First-principles data

GdScSi in I4/mmm; GGA-PBE; ΔE_f: -0.66 eV atom⁻¹
MoCsP2O7 in P2_1/c; r²SCAN+U; ΔE_f: -2.48 eV atom⁻¹
BiHgNa in P4/nmm; r²SCAN; ΔE_f: -0.22 eV atom⁻¹
ZrCoBr6 in P2_1; r²SCAN+U; ΔE_f: -1.25 eV atom⁻¹
fluorite-type SiO2 in Fm-3m; GGA-PBE; ΔE_f: -1.50 eV atom⁻¹ [observed: SiO2 (phase not stated): formation enthalpy -911 kJ/mol (298 K, crystalline)]
MnBaSi2O6 in Fdd2; r²SCAN+U; ΔE_f: -2.87 eV atom⁻¹
Be2Sb2O7 in P-1; r²SCAN; ΔE_f: -2.01 eV atom⁻¹
YHfNbO6 in P-1; r²SCAN; ΔE_f: -3.55 eV atom⁻¹
Cu2SiS3 in Imm2; r²SCAN; ΔE_f: -0.54 eV atom⁻¹
BaCs2I4 in I-42d; r²SCAN+rVV10; ΔE_f: -1.91 eV atom⁻¹
HAsOI2 in P-1; r²SCAN+D4; ΔE_f: -0.58 eV atom⁻¹
CsAs4O6F in P1; r²SCAN+rVV10; ΔE_f: -1.52 eV atom⁻¹
CoICl in Cc; r²SCAN+rVV10; ΔE_f: -0.62 eV atom⁻¹
PdBaGe in P2_13; r²SCAN; ΔE_f: -0.83 eV atom⁻¹
Mn2NaAsS in Amm2; r²SCAN; ΔE_f: -0.85 eV atom⁻¹
MgFe2Cr3O8 in R-3m; PBE+U; ΔE_f: -2.23 eV atom⁻¹
LiNa2PS4 in I-42m; HSE; ΔE_f: -0.99 eV atom⁻¹
Fe6Li2KGe4 in P6/mmm; r²SCAN; ΔE_f: 0.19 eV atom⁻¹
cesium lanthanum double tungstate in P4/nnc; HSE; ΔE_f: -2.58 eV atom⁻¹
caesium perchlorate in P2_1/m; r²SCAN+rVV10; ΔE_f: -0.81 eV atom⁻¹ [observed: CsClO4 (Pnma): formation enthalpy -443.1 kJ/mol, or -0.7654 eV/atom (298 K)]
Fe2Pb4O7 in C2/m; r²SCAN+U; ΔE_f: -1.37 eV atom⁻¹
PtYAs in P6_3/mmc; GGA-PBE; ΔE_f: -1.23 eV atom⁻¹
NaPaAs2O8 in I-4; r²SCAN; ΔE_f: -2.20 eV atom⁻¹
Be2B2O5 in Imm2; r²SCAN; ΔE_f: -2.65 eV atom⁻¹